Calculated properties

PBE predicts that BaPd2P2 (P4/mmm, No. 123) (pressure: 0.5 GPa) has a density of states within about 0.2 eV of the Fermi level of 0.279 states/eV per atom.
r2SCAN gives GaZn (P4/mmm) (on the lattice of AgZn) a density of states within about 0.2 eV of the Fermi level of 0.315 states/eV per atom and a mean Fermi velocity of 16.74 10⁵ m/s.
r2SCAN predicts that HfZrN2 (P4/mmm, No. 123) (biaxially strained by +1.6% in the (001) plane, cell otherwise fixed) has a density of states within about 0.2 eV of the Fermi level of 0.317 states/eV per atom, a mean Fermi velocity of 9.972 10⁵ m/s, an energy relative to the unstrained cell of 11.82 meV/atom and a mean in-plane stress, positive in tension of 9.990 GPa.
PBEsol predicts that LiIrAl2 (Fm-3m, No. 225) has a density of states within about 0.2 eV of the Fermi level of 0.388 states/eV per atom and a mean Fermi velocity of 7.792 10⁵ m/s.
PBEsol predicts that ZrCu2Ag (Fm-3m, No. 225) has a density of states within about 0.2 eV of the Fermi level of 0.695 states/eV per atom, a mean Fermi velocity of 4.256 10⁵ m/s, a shear modulus (Hill average) of 41.45 GPa, a Young's modulus (Hill average) of 113.2 GPa, an elastic constant C11 of 164.0 GPa and an elastic constant C12 of 128.6 GPa.
PBE predicts that NiAl3 (R-3m, No. 166) has a density of states within about 0.2 eV of the Fermi level of 0.310 states/eV per atom and a mean Fermi velocity of 6.887 10⁵ m/s.
PBEsol predicts that NbRu (P4/mmm) (at 6 GPa) has a density of states within about 0.2 eV of the Fermi level of 1.128 states/eV per atom and a mean Fermi velocity of 4.789 10⁵ m/s.
vdW-DF-cx gives a sheet of HfZrBi2Br2 a density of states within about 0.2 eV of the Fermi level of 0.518 states/eV per atom.
SCAN gives WN (P63mc, No. 186) a density of states within about 0.2 eV of the Fermi level of 0.633 states/eV per atom and a mean Fermi velocity of 4.337 10⁵ m/s.
PBEsol predicts that CoPdGe2 (P21, No. 4) (with the lattice vectors of RuPdGe2) has a density of states within about 0.2 eV of the Fermi level of 0.517 states/eV per atom.
PBE gives 3C-BaRuO3 (uniaxially strained by -1% along [111]) (remark: doubtful) a density of states within about 0.2 eV of the Fermi level of 0.551 states/eV per atom and a largest spin moment on one atom of 1.047 μB.
LAK gives simple cubic Ge (Pm-3m) a density of states within about 0.2 eV of the Fermi level of 0.457 states/eV per atom and a mean Fermi velocity of 14.14 10⁵ m/s.
LAK predicts that bcc Fe (Im-3m) has a density of states within about 0.2 eV of the Fermi level of 0.589 states/eV per atom, a mean Fermi velocity of 5.181 10⁵ m/s, a spin polarisation near the Fermi level of -65.12 % and a largest spin moment on one atom of 2.658 μB. Measurements on Fe (Im-3m) find an ordered moment of 2.2 μB (for Fe, polarized neutron diffraction).
optB88-vdW gives TiGe2 (Immm, No. 71) a density of states within about 0.2 eV of the Fermi level of 0.633 states/eV per atom, a mean Fermi velocity of 5.075 10⁵ m/s and an energy relative to the Fddd structure of 149.9 meV/atom.
RPBE gives AgSbSe2 (P4/mmm, No. 123) (uniaxially strained by +1.5% along [110]) a density of states within about 0.2 eV of the Fermi level of 0.300 states/eV per atom, a mean Fermi velocity of 4.020 10⁵ m/s, an energy relative to the unstrained cell of 1.319 meV/atom and a uniaxial stress, positive in tension of 1.059 GPa.
r2SCAN gives MoCo2Al (Fm-3m) (+1.5% uniaxial strain along [001]) a density of states within about 0.2 eV of the Fermi level of 0.554 states/eV per atom, a mean Fermi velocity of 3.162 10⁵ m/s, a spin polarisation near the Fermi level of 92.03 % and a largest spin moment on one atom of 1.320 μB.
PBEsol predicts that a sheet of TaSe2 (uniaxial strain of +1.5% parallel to the shortest primitive vector, no Poisson relaxation) has a density of states within about 0.2 eV of the Fermi level of 0.788 states/eV per atom, an energy relative to the unstrained cell of 2.415 meV/atom and a uniaxial stress, positive in tension of 1.492 N/m.
PBE+D3(BJ) gives AlVO2Se2 (P-6m2, No. 187) (pressure: 4 GPa) (remark: doubtful) a density of states within about 0.2 eV of the Fermi level of 0.546 states/eV per atom and a spin polarisation near the Fermi level of -29.37 %.
PBEsol gives Sb2O3 (P42/mcm, No. 132) (remark: doubtful) a density of states within about 0.2 eV of the Fermi level of 0.115 states/eV per atom.
LAK predicts that PtNi3Ge4 (Cmmm, No. 65) has a density of states within about 0.2 eV of the Fermi level of 0.432 states/eV per atom.
r2SCAN predicts that FeSi (Fm-3m, No. 225) (remark: not the ground state) has a density of states within about 0.2 eV of the Fermi level of 1.018 states/eV per atom, a mean Fermi velocity of 4.585 10⁵ m/s, a spin polarisation near the Fermi level of -49.02 % and a largest spin moment on one atom of 2.114 μB.
SCAN gives α-Sn (Fd-3m) (+0.8% uniaxial strain along [001]) a density of states within about 0.2 eV of the Fermi level of 0.100 states/eV per atom.
LDA gives V2SbTe2 (P63/mmc, No. 194) a density of states within about 0.2 eV of the Fermi level of 0.908 states/eV per atom, a spin polarisation near the Fermi level of 21.96 % and a largest spin moment on one atom of 1.103 μB.
PBEsol gives GaBSF4 (F-43m) (remark: doubtful) a density of states within about 0.2 eV of the Fermi level of 0.165 states/eV per atom.
r2SCAN gives PtWSe4 (P2/m) (at 4 GPa) a density of states within about 0.2 eV of the Fermi level of 0.508 states/eV per atom.
r2SCAN+SOC gives CuSbTe2 (R-3m, No. 166) a density of states within about 0.2 eV of the Fermi level of 0.321 states/eV per atom and a mean Fermi velocity of 7.701 10⁵ m/s.
r2SCAN predicts that LaSc (P4/mmm, No. 123) (remark: doubtful: it relaxed to a cell whose proportions differ from the given one's by over 8%) has a density of states within about 0.2 eV of the Fermi level of 1.115 states/eV per atom and a mean Fermi velocity of 4.054 10⁵ m/s.
PBEsol predicts that Si5C3Ge2 (R3m, No. 160) has a density of states within about 0.2 eV of the Fermi level of 0.235 states/eV per atom.
PBEsol gives Hf2Zr2C3N (R3m) (+3% uniaxial strain along [0001]) a density of states within about 0.2 eV of the Fermi level of 0.174 states/eV per atom, an energy relative to the unstrained cell of 14.30 meV/atom and a uniaxial stress, positive in tension of 12.64 GPa.
PBEsol gives In4O4TeSe (Cmmm, No. 65) (with the lattice vectors of Bi4O4TeSe) a density of states within about 0.2 eV of the Fermi level of 0.266 states/eV per atom.
r2SCAN gives NbWGe2Si2 (Amm2, No. 38) (with the lattice vectors of VWGe2Si2) a density of states within about 0.2 eV of the Fermi level of 0.237 states/eV per atom.
PBE predicts that a sheet of FeNbSe4 has a density of states within about 0.2 eV of the Fermi level of 0.278 states/eV per atom and a mean in-plane Young's modulus of the sheet of 70.81 N/m.